Task: estimate the vdW-DF-cx result for AgAuF4 (I4/mcm) (-1% biaxial strain in the (001) plane).
Answer: strain energy 0.481 meV per atom and direction-averaged in-plane stress σip (positive for tension) -0.594 GPa

Q: What does PET-OMat-S (machine-learned potential) give for ordered TiSi₀.₅Ge₀.₅ (Pmmm) (biaxially strained by -0.5% in the (001) plane)?
A: The strain energy is 0.638 meV per atom and the direction-averaged in-plane stress σip (positive for tension) is -1.306 GPa.

Q: What does MACE-MPA-0 (machine-learned potential) give for MgZnSn2O6 (R3) (-1.2% biaxial strain in the (0001) plane)?
A: The strain energy is 3.556 meV per atom and the direction-averaged in-plane stress σip (positive for tension) is -4.072 GPa.

Q: What does PBEsol give for Y₃ScIn₂N₆ (Pmmm) (biaxially strained by +1% in the (001) plane)?
A: The strain energy is 2.913 meV per atom and the direction-averaged in-plane stress σip (positive for tension) is 3.664 GPa.

Task: estimate the PET-MAD-S 1.6 (machine-learned potential) result for Zr₅Al₂C₃ (R3̄m) ((112̄0) biaxial strain, ε∥ = +1.6%, ε⊥ = 0).
Answer: strain energy 8.145 meV per atom and direction-averaged in-plane stress σip (positive for tension) 4.790 GPa

Task: estimate the PET-OMat-S (machine-learned potential) result for LiMg₂ (P3̄m1) (under uniaxial strain of +2.25% in the [112̄0] direction).
Answer: strain energy 0.995 meV per atom and uniaxial stress (tension positive) 0.584 GPa

Q: What does MACE-MPA-0 (machine-learned potential) give for SnSiO4 (Cc) (+5.4% shear strain between [010] and [001])?
A: The strain energy is 2.988 meV per atom and the shear stress is 0.944 GPa.

Q: What does CHGNet 0.3.0 (machine-learned potential) give for CuIn₂GeO₆ (P6̄m2) (biaxially strained by -3% in the (112̄0) plane)?
A: The strain energy is 2.382 meV per atom and the direction-averaged in-plane stress σip (positive for tension) is -2.727 GPa.

Q: What does PBEsol give for In₂GaAlN₄ (I4̄) (+3% shear, axes [100] and [001])?
A: The strain energy is 4.289 meV per atom and the shear stress is 3.519 GPa.

Q: What does PBEsol give for InGaAl2O6 (R3) (+2% uniaxial strain along [0001])?
A: The strain energy is 3.331 meV per atom and the uniaxial stress (tension positive) is 5.686 GPa.

Q: What does PET-OMat-S (machine-learned potential) give for MnPtNi₆ (Fm3̄m) (+2.25% [001] uniaxial strain, lateral dimensions fixed)?
A: The strain energy is 4.797 meV per atom and the uniaxial stress (tension positive) is 5.682 GPa.

Task: estimate the MACE-MPA-0 (machine-learned potential) result for cubic BaFeO₃ (Pm3̄m) (biaxially strained by -0.5% in the (001) plane).
Answer: strain energy 0.404 meV per atom and direction-averaged in-plane stress σip (positive for tension) -0.996 GPa